Computed values

crystal, space group, case, functional, remark, result
(101) surface of α-cristobalite SiO2 with 4.9 Q³ silanols/nm², -, "band of the Si-O stretch of O bonded to Hf and Si (mixed with the motion of the slab's own bonds; one mode per cell) at the reacting site after the step O-H* + Hf(MeCp)2Me(OMe) → O-Hf(MeCp)2(OMe)* + CH4, 1.6 nm² surface cell", DFT-PBEsol, such values missed their lab check in r2SCAN+rVV10; the product may have lower forms, vibrational frequency in the harmonic approximation 1009 1/cm
"Ge(100)-(2×1) with 0.5 ML OH and 0.5 ML H (one of each on every dimer, OH all on one side of the row)", -, "band of the Mo-O stretch of O bonded to Ge and Mo (mixed with the Ge-O stretch of O bonded to Ge and Mo; one mode per cell) at the reacting site after the step O-H* + MoO2Cl2 → O-MoO2Cl* + HCl, 1.3 nm² surface cell", DFT-PBEsol, the product may have lower forms, vibrational frequency in the harmonic approximation 750 1/cm
"Si(100)-(2×1) with 0.5 ML NH2 and 0.5 ML H (one of each on every dimer, NH2 all on one side of the row)", -, "band of the Si-H stretch of SiH bonded to three Si (one mode per cell) at the reacting site after the step N-H* + SiMe3(NMe2) → N-SiMe3* + HNMe2, 1.2 nm² surface cell", rev-vdW-DF2, the product may have lower forms, vibrational frequency in the harmonic approximation 2076 1/cm
gallium nitride (GaN), -, "manganese dopant on a gallium site adjacent to the hydrogen interstitial, charge +1, Cs symmetry, local vibrational mode: the 3rd highest of 4", HSE06 at r2SCAN's lattice, may lie within the host's longitudinal optical band, vibrational frequency in the harmonic approximation 772 1/cm
β-Si3N4(0001) surface terminated with 6.0 NH2 and 6.0 NH per nm², -, "band of the N-H stretch of hydrogen-bonded NH bonded to two Si (one mode per cell) at the reacting site after the step N-H* + SiMe3Cl → N-SiMe3* + HCl, 1.5 nm² surface cell", rev-vdW-DF2, such values missed their lab check in r2SCAN+rVV10; the product may have lower forms, vibrational frequency in the harmonic approximation 3154 1/cm
zinc-blende Si0.5Ge0.5, -, "hydrogen interstitial adjacent to the oxygen interstitial, an ordered alloy, charge -1, Cs symmetry, local vibrational mode: the 5th highest of 8, mainly a stretch of Ge-O", DFT (r2SCAN), -, vibrational frequency in the harmonic approximation 564 1/cm; harmonic frequency ω with the defect oxygen atom labeled as ¹⁸O instead of ¹⁶O 544 1/cm
gaseous SiHClI, -, name: chloroiodosilyl radical, ωB97X-D3(BJ), -, mode 1 harmonic frequency (6 modes sorted low to high) 132 1/cm; mode 2 harmonic frequency (6 modes sorted low to high) 383 1/cm; mode 3 harmonic frequency (6 modes sorted low to high) 563 1/cm; mode 4 harmonic frequency (6 modes sorted low to high) 618 1/cm; mode 5 harmonic frequency (6 modes sorted low to high) 745 1/cm; mode 6 harmonic frequency (6 modes sorted low to high) 2215 1/cm
gaseous GeHBr⁺, -, "doublet, cation of: bromogermylene", ωB97X-D3(BJ), -, mode 1 harmonic frequency (3 modes sorted low to high) 375 1/cm; mode 2 harmonic frequency (3 modes sorted low to high) 563 1/cm; mode 3 harmonic frequency (3 modes sorted low to high) 1945 1/cm
"Mo(110), with half a layer of O in threefold hollows (2×1)", -, "band of the antisymmetric Mo-O stretch of O bonded to three Mo (the lower in wavenumber of 2 such; 8 modes per cell), 1.1 nm² surface cell", rev-vdW-DF2, such values missed their lab check in r2SCAN+rVV10, intensity-weighted mean harmonic frequency 378 1/cm
gaseous ReI3, -, name: rhenium triiodide, ωB97X-D3(BJ), -, mode 1 harmonic frequency (6 modes sorted low to high) 4 1/cm; mode 2 harmonic frequency (6 modes sorted low to high) 45 1/cm; mode 3 harmonic frequency (6 modes sorted low to high) 60 1/cm; mode 4 harmonic frequency (6 modes sorted low to high) 185 1/cm; mode 5 harmonic frequency (6 modes sorted low to high) 240 1/cm; mode 6 harmonic frequency (6 modes sorted low to high) 256 1/cm
4H-silicon carbide, -, "carbon-on-silicon antisite, 4H polytype, charge 0, C3v symmetry, local vibrational mode: the highest of 3, mostly of atoms other than the defect's C, in a phonon gap", HSE06 at r2SCAN's lattice, "its lab check passed, but had no case like this", vibrational frequency in the harmonic approximation 734 1/cm
C, Fd-3m, "Si on C's site next to interstitial H, charge +1, C1 symmetry, local vibrational mode: the 2nd highest of 2", HSE06 at r2SCAN's lattice, -, vibrational wavenumber in the harmonic approximation using a cell with 96 sites and a single k point 1902 1/cm